Simulation summary

DFT-r2SCAN run on ZnRhF6 [P3] finished: E_form = -2.00 eV/atom
DFT-PBEsol run on K3TaSe3Te [Cmc21] finished: CBM effective mass = 1.04 m_e